Compound; Symmetry; Case; Method; Remark; ω_max(Γ) [cm⁻¹]
Sn₂SSe; R-3m; under biaxial strain of -1% in the (10-10) plane; DFT (PBE); without LO-TO splitting; 178